Simulation summary

A zirconium–indium defect pair (Zr_Hf–In_Hf) in m-HfO₂ (charge +1, spin 1, about C1 symmetry, nucleus: Zr with 7 O at 2.04 to 2.22 Å, part of the defect, 2.15 Å from the atom with the most spin) was studied in r2SCAN on HSE06 geometries, where its Voronoi atomic spin population ρ equals -0.018 electrons.
Iron at the silicon position in zinc-blende SiC (3C polytype, charge +2, spin 1, about Td symmetry, nucleus: Si with 4 C at 1.88 to 1.89 Å, 4.37 Å from the atom with the most spin, mean of 6 alike) was studied in hybrid DFT (HSE06) (remark: may be spin-contaminated), where its Voronoi atomic spin population ρ equals 0.000 electrons.
Within DD-PBE0 on HSE06 geometries, a scandium–lanthanum defect pair (Sc_Hf–La_Hf) in ordered Hf₀.₅Zr₀.₅O₂ [Pc] (polar orthorhombic phase, Hf and Zr in alternate (001) planes, charge -1, spin 1/2, about C1 symmetry, nucleus: Sc with 7 O at 2.06 to 2.31 Å, part of the defect, 2.1 Å from the atom with the most spin) (remark: this charge is never the stable one) is found to have a Voronoi atomic spin population ρ of -0.010 electrons.
A sodium–gold defect pair (Naᵢ–Au_Si) in Si (charge +1, spin 1/2, about Cs symmetry, nucleus: Si with 4 Si at 2.35 to 2.44 Å and 1 Na at 2.79 Å, 4.55 Å from the atom with the most spin, mean of 2 alike) was studied in r2SCAN on HSE06 geometries (remark: the ground state is unsure), where its Voronoi atomic spin population ρ equals 0.021 electrons.